DFT results

| Formula | Space group | System | Functional | Remark | Result | measured |
|---|---|---|---|---|---|---|
| HfTiCo2Cu2Al2 | P-4m2 | - | rev-vdW-DF2 | - | near-Fermi-level density of states (DOS, window half-width ≈ 0.4 eV) 0.718 states/eV per atom | - |
| C1 Hf2 N1 | I4_1/amd | O_N, 1-in-8 replacement | hybrid DFT (HSE06) | - | near-Fermi-level density of states (DOS, window half-width ≈ 0.4 eV) 0.186 states/eV per atom | - |
| Ta2CrC3 | P-3m1 | neutral Cr-on-Ta antisite (site 1 of 3), 48-atom cell, from the pure elements | OFR2 | doubtful: it includes the strain energy of another functional's geometry | E_f 1.8 eV | - |
| La2Pt8P | Cm | neutral Pt vacancy (site 1 of 5), 33-atom cell | DFT (r2SCAN) | - | maximum host-atom displacement 0.105 Å | - |
| Mg5 Zr4 | I4/mmm | - | PET-OMAD-S (machine-learned potential) | - | bulk modulus K 55 GPa | - |
| Ti6Ru7Al16 | Fm-3m | neutral Ru vacancy (site 2 of 2), 29-atom cell, from the pure elements | DFT-LDA | doubtful: it includes the strain energy of another functional's geometry | E_f 2.2 eV | - |
| Ag1 La1 Sb2 | P4/nmm | neutral V_Sb (4-fold site), 32 atoms/cell | DFT (r2SCAN) | doubtful | near-Fermi-level density of states (DOS, window half-width ≈ 0.4 eV) 0.210 states/eV per atom | - |
| In3 Mg5 Sr2 | P-4m2 | neutral In_Mg (site 4 of 4), pure-element reservoirs, 30-atom supercell | hybrid DFT (HSE06) | doubtful: it includes the strain energy of another functional's geometry | E_f -0.8 eV | - |
| Sc2S3 (scandium(III) sulfide) | P-1 | - | r2SCAN+D3(BJ)-ATM | - | calculated widest band gap in the vicinity of the Fermi level 1.555 eV; calculated electronic gap between occupied and empty levels 1.555 eV | Sc2S3 (Fddd): band gap 2.78 eV |
| ordered Mg0.25Hg0.75Se | P-43m | I_Se, 1-in-16 replacement | DFT (r2SCAN) | - | ΔE_sub 0.3 eV | - |
| B1 Co4 La1 | P6/mmm | Ni_Co (6-fold site), Ni doping level: 4.17% | HSE12s | doubtful: the cells may be in different spin or electronic states, so their differences needn't come from the stated change | net magnetic moment of the simulation cell (spin only) 39.13 μB; largest atomic spin magnetic moment 2.507 μB | - |
| As1 Sc2 Te1 | C2/m | - | WC | - | near-Fermi-level density of states (DOS, window half-width ≈ 0.4 eV) 0.482 states/eV per atom | - |
| Fe6Co | I4/mmm | - | MACE-MPA-0 (machine-learned potential) | without LO-TO splitting | highest phonon wavenumber at q = 0 (without LO–TO splitting) 259 1/cm | - |
| hexagonal GST-147 | P-3m1 | Mn_Ge, 1-in-4 replacement | r2SCAN+rVV10 | - | ΔE_sub -1.0 eV | - |
| Ge3 P1 S4 Y8 | R-3m | neutral S_Ge, pure-element reservoirs, 32-atom supercell | r2SCAN+SOC | doubtful: it includes the strain energy of another functional's geometry | E_f -2.6 eV | - |
| SnGe3 | I-42d | (110) surface, 6.3 Å film, hydrogen-capped | hybrid DFT (HSE06) | - | calculated minimum direct band gap 1.992 eV | - |
| ordered In0.75Ga0.25S | P2/m | - | DFT (r2SCAN) | - | unit-cell edge length a 4.780 Å; lattice constant b 3.875 Å; lattice parameter c 20.77 Å | - |
| Ga2 Ir1 Sc1 | P2_1/m | - | DFT (r2SCAN) | - | enthalpy of formation -0.8 eV/atom | - |
| L21 TiCo2Si(110) slab | - | film 8.0 angstroms in thickness | DFT (r2SCAN) | - | near-Fermi-level density of states (DOS, window half-width ≈ 0.2 eV) 0.430 states/eV per atom; spin polarisation in the vicinity of the Fermi level 9.12 %; largest atomic spin magnetic moment 1.103 μB | - |
| Ag2 Au4 Pd5(010) slab | P-1 | film 9.6 angstroms in thickness | DFT (r2SCAN) | - | near-Fermi-level density of states (DOS, window half-width ≈ 0.2 eV) 0.585 states/eV per atom | - |
| ordered Ga0.5Al0.5Te0.5Se0.5 | P3m1 | neutral Se_Ga (next to 1 Al and 3 Te), 48 atoms/cell | rVV10 | doubtful: the moment doesn't fit the electron count, so bands are partly filled on this k-mesh | net magnetic moment of the simulation cell (spin only) 0.599 μB; largest atomic spin magnetic moment 0.126 μB | - |
| kotulskite (palladium monotelluride) | P6_3/mmc | (10-10) slab, film 7.2 angstroms in thickness | rev-vdW-DF2 | - | surface energy 0.6 J m⁻² | - |
| RbK4F5 | - | (110) film, about 11 Å thick ({321} on the underlying cubic axes), with Na for the outermost K | DFT (r2SCAN) | - | electron affinity (EA) 0.9 eV | - |
| BaBi2O6 | P-31m | (10-11) surface, 7.4 Å film | DFT-LDA | - | electron affinity (EA) 5.5 eV | - |